Calculations on AuAl5S8 in F-43m, no. 216 with DFT-r2SCAN yield a rms displacement along one axis at 0 K (Au) of 0.042 Å, a rms displacement along one axis at 0 K (Al) of 0.053 Å and a rms displacement along one axis at 0 K (S) of 0.048 Å.
With HSE06 with spin–orbit coupling, we obtain for negative charge carriers (e⁻) in CuAl3As2Se2 in P-4m2, no. 115 a Seebeck coefficient at 300 K (doping 1e+18 per cm³) of -470 μV/K, a Seebeck coefficient at 300 K (doping 1e+19 per cm³) of -278 μV/K, a Seebeck coefficient at 300 K (doping 1e+20 per cm³) of -117 μV/K and a Seebeck coefficient at 300 K (doping 1e+21 per cm³) of -32 μV/K.
Calculations on Y2ScRuGa3Ge2 in Amm2, no. 38 with DFT-r2SCAN yield a superconducting temperature at other mu star (0.10) of 0.00 K and a superconducting temperature at other mu star (0.16) of 0.00 K.
Calculations on mobile holes (h⁺) in CuAlSnSe4 in I-4, no. 82 with r2SCAN with spin–orbit coupling (remark: The undoped crystal's own electrons and holes change the coefficient by 10 μV/K or more up to 10¹⁸ per cm³ at 900 K, and the second set's often at heavier doping and lower temperature too. Those values hang on the gap, and on giving electrons and holes the same relaxation time. r2SCAN usually makes a gap too narrow. HSE06 gives these bands a gap of 1.52 eV) yield a Seebeck coefficient at 900 K (doping 1e+18 per cm³) of 308 μV/K, a Seebeck coefficient at 900 K (doping 1e+19 per cm³) of 566 μV/K, a Seebeck coefficient at 900 K (doping 1e+20 per cm³) of 379 μV/K and a Seebeck coefficient at 900 K (doping 1e+21 per cm³) of 196 μV/K.
With DFT-r2SCAN, we obtain for LGS in P3, no. 143 a highest polar longitudinal frequency of 983 cm-1.
With r2SCAN with spin–orbit coupling, we obtain for negative charge carriers (e⁻) in CuTaF6 in R-3, no. 148 (remark: The undoped crystal's own electrons and holes change the coefficient by 10 μV/K or more up to 10¹⁹ per cm³ at 900 K, and the second set's often at heavier doping and lower temperature too. Those values, of which some even have their sign reversed, hang on the gap, and on giving electrons and holes the same relaxation time. r2SCAN usually makes a gap too narrow. HSE06 gives these bands a gap of 2.69 eV; The electrons are so heavy that they may hop rather than move in bands, which the calculation assumes) a highest power factor over relaxation time (300 K) of 13 ×10¹⁰ W/(m K² s), a highest power factor over relaxation time (600 K) of 12 ×10¹⁰ W/(m K² s) and a highest power factor over relaxation time (900 K) of 9.3 ×10¹⁰ W/(m K² s).
With r2SCAN+U, we obtain for NiPtF6 in P-31c, no. 163 (T = 300 K) a lattice thermal conductivity within one 100 nm grain (a) of 4.8 W/(m K), a lattice thermal conductivity within one 100 nm grain (b) of 4.8 W/(m K) and a lattice thermal conductivity within one 100 nm grain (c) of 7.1 W/(m K).
With HSE06 with spin–orbit coupling, we obtain for negative charge carriers (e⁻) in 1T-zirconium disulphide a Seebeck coefficient at 300 K (doping 1e+18 per cm³) of -598 μV/K, a Seebeck coefficient at 300 K (doping 1e+19 per cm³) of -401 μV/K, a Seebeck coefficient at 300 K (doping 1e+20 per cm³) of -213 μV/K and a Seebeck coefficient at 300 K (doping 1e+21 per cm³) of -82 μV/K.